Computed values

Crystal	Space group	Theory	Remark	E$_{form}$ [eV per atom]	expt.
Ti$_{5}$W	Cmmm, No. 65	r²SCAN-L	-	0.0	-
Ba3Ga2Ge2	Immm	PET-OMat-S (machine-learned potential)	-	-0.5	-
BaIr$_{4}$In$_{6}$	I$\bar{4}$2m, No. 121	DFT (PBEsol)	-	-0.2	-
Ti$_{2}$Co$_{3}$Ir$_{3}$	R$\bar{3}$m, No. 166	r2SCAN meta-GGA	-	-0.4	-
MgScRhPt	P-42m	MS-B86bl	doubtful: it includes the strain energy of another functional's geometry	-0.9	-
TiMo$_{2}$	I4/mmm, No. 139	r2SCAN meta-GGA	-	-0.2	-
NbMo$_{3}$	Fm$\bar{3}$m, No. 225	r2SCAN meta-GGA	-	-0.1	-
Ag$_{4}$Cu$_{5}$	P$\bar{1}$, No. 2	DFT (PBEsol)	-	0.1	-
ordered Hf$_{0.5}$Ti$_{0.5}$V$_{5}$	C2/m, No. 12	WC	doubtful: it includes the strain energy of another functional's geometry	0.1	-
TaMo2S3Se3	Cm	DFT-LDA	doubtful: it includes the strain energy of another functional's geometry	-0.9	-
TaSn2	P6222	DFT-LDA	doubtful: it includes the strain energy of another functional's geometry	0.0	-
Ni$_{2}$SeTe$_{2}$	P$\bar{1}$, No. 2	PET-OMat-S (machine-learned potential)	-	-0.2	-
TlTaSe$_{3}$	Pnma, No. 62	HSE06 hybrid DFT	-	-0.7	-
LiSr$_{4}$Ta$_{2}$NbO$_{12}$	I4/mmm, No. 139	mBEEF	-	-3.1	-
alpha-lithium iodate	-	SevenNet-0 (machine-learned potential)	-	-1.0	formation enthalpy = -120.31 kcal/mol (298 K)
Mn$_{6}$Fe$_{5}$Ge	Cmmm, No. 65	DFT (PBEsol)	-	0.0	-
Rb$_{2}$In$_{2}$As$_{2}$O	C2/m, No. 12	r2SCAN meta-GGA	-	-0.9	-
ordered MgHfSb$_{0.75}$As$_{0.25}$	Amm2, No. 38	r²SCAN+rVV10	doubtful: it includes the strain energy of another functional's geometry	-0.5	-
AgNb3O8	Cm	DFT (PBEsol)	-	-2.3	-
NbSnSe$_{4}$	C2/m, No. 12	SevenNet-0 (machine-learned potential)	doubtful: it includes the strain energy of another functional's geometry	-0.6	-
diantimony triselenide (Sb$_{2}$Se$_{3}$)	P2$_{1}$/m, No. 11	optB88-vdW	doubtful: it includes the strain energy of another functional's geometry	-0.2	Sb2Se3 (Pnma): formation enthalpy = -128.7 kJ/mol (298.15 K)
Sc5RhGa4	P4/mmm	PET-OMat-S (machine-learned potential)	-	-0.7	-
ReSeTe	P$\bar{1}$, No. 2	r²SCAN+D3(BJ)	-	-0.3	-
Ba$_{3}$MgAg$_{2}$	P4/mmm, No. 123	SevenNet-l3i5 (machine-learned potential)	-	-0.2	-
SrIrIn$_{4}$	Pmma, No. 51	DFT (PBEsol)	-	-0.4	-
HfNbSn	I4/mmm, No. 139	vdW-DF-cx	doubtful: it includes the strain energy of another functional's geometry	-0.3	-
Y2RuF2	I4/mmm	vdW-DF-C09	doubtful: it includes the strain energy of another functional's geometry	-2.4	-
Li$_{2}$TlCl$_{3}$	Immm, No. 71	DFT (PBEsol)	-	-1.6	-
KY2MnO5	Immm	DFT (PBEsol)	-	-2.8	-
K$_{2}$NaCdF$_{6}$	I4/m, No. 87	DFT (PBEsol)	-	-2.3	-
Pt$_{8}$Sb	I4/mmm, No. 139	DFT (PBEsol)	-	-0.1	-
CsFeF$_{4}$	Pbcm, No. 57	HSE06 hybrid DFT	not the ground state; doubtful: it includes the strain energy of another functional's geometry	-2.8	-